At the RPBE//rev-vdW-DF2 level, the reaction CH3C(O)NC* + O* → CH2C(O)NC* + OH* on Ru(10-15) (remark: the barrier may be too low, as DFT didn't follow the whole path) shows an activation barrier from the separately adsorbed reactants of 1.64 eV.
At the rev-vdW-DF2 level, fluorine-assisted abstraction NH3* + F* → NH2* + HF* on Mo(321) precovered with 7.2 F per nm² (1.11 nm² cell) (remark: this method missed its lab check on clean surfaces' barriers) shows an activation barrier from the separately adsorbed reactants of 1.38 eV and an energy of the transition state less that on the clean surface, both relative to the gas of 0.67 eV.